Simulation summary

[r²SCAN] ZnCo2Se4 in C2/m: average volume per atom = 18.1 A^3/atom
[r²SCAN] Mg2CoNi3 in P6_3/mmc: maximum atomic magnetic moment μ_max = 1.82 Bohr magnetons, volume magnetization μ_0M = 0.39 T, Fermi-level spin polarization magnitude = 39 %, lowest energy among non-FM spin configurations, referenced to FM = 29 meV per magnetic atom
[r²SCAN] Cu3ZnAsO8 in R3m: formation energy per atom = -0.93 eV/atom
[GGA-PBEsol] BaAg2SnSe4 in I222: magnetic moment = 0.00 μ_B/atom
[GGA-PBE] NiNbF6 in R-3: magnetic moment = 0.12 μ_B/atom
[optB86b-vdW] HBrO in Pnma: theoretical density = 2.88 g cm⁻³, ΔE vs. competing phases = 93 meV/atom
[r²SCAN+D4] SiHF3 in C2/m: average volume per atom = 14.4 A^3/atom
[r²SCAN] Li4Re5N10 in Cm: formation energy per atom = -0.53 eV/atom
[r²SCAN+rVV10] herzenbergite (SnS): magnetic moment = 0.00 μ_B/atom
[r²SCAN+rVV10, harmonic] NaNbOBr4 in P1: lowest zone-centre optical mode frequency calculated with r2SCAN (negative if imaginary) = 53 1/cm, max. phonon frequency at q = 0 (r2SCAN, without NAC) = 686 1/cm, most negative vibrational frequency with the r2SCAN meta-GGA (0 if all frequencies are real) = 0 1/cm, highest r2SCAN phonon frequency = 916 1/cm, mean vibrational frequency from the r²SCAN functional = 173 1/cm, first phonon band gap edge ratio from r2SCAN (upper/lower, 1 when there is no gap) = 1.05
[r²SCAN] Zr2NiPt in Amm2: magnetic moment = 0.00 μ_B/atom
[GGA-PBE] Mn3Co3SiP2 in P-6: average volume per atom = 11.5 A^3/atom
[r²SCAN+U] Cr3O4 in P-1: theoretical density = 4.79 g cm⁻³, ΔE vs. competing phases = 67 meV/atom
[r²SCAN+rVV10] Sc2SeS2 in Immm: theoretical density = 3.44 g cm⁻³, crystal binding energy relative to isolated atoms = 5.58 eV/atom
[r²SCAN] Co3Rh5 in P4/mmm: maximum atomic magnetic moment μ_max = 2.29 Bohr magnetons, volume magnetization μ_0M = 1.01 T, Fermi-level spin polarization magnitude = 29 %, lowest energy among non-FM spin configurations, referenced to FM = 40 meV per magnetic atom
[HSE] BeSO4 in Cc: calculated bandgap = 8.84 eV
[r²SCAN+rVV10] SrMnO2 in P3121: calculated smallest direct band-gap energy E_g,dir = 1.74 eV
[r²SCAN+rVV10] CsNaPtSb2 in Cmcm: magnetic moment = 0.00 μ_B/atom
[r²SCAN+U] cubic CoO in Fm-3m: theoretical density = 6.43 g cm⁻³, ΔE vs. competing phases = -86 meV/atom [lab value: density = 6.44 g/cm³ (single crystal, 298 K)]
[r²SCAN0] tetragonal LiLuF4: average volume per atom = 11.3 A^3/atom
[r²SCAN] ZnMoN2 in P6_3mc: average volume per atom = 10.5 A^3/atom
[r²SCAN+D4] P2S2I4 in C2/m: theoretical density = 3.33 g cm⁻³, ΔE vs. competing phases = 34 meV/atom
[r²SCAN] LiMgMn2S4 in I-4: calculated bandgap = 0.00 eV
[r²SCAN] Rh2MnSi in Pmma: average volume per atom = 13.4 A^3/atom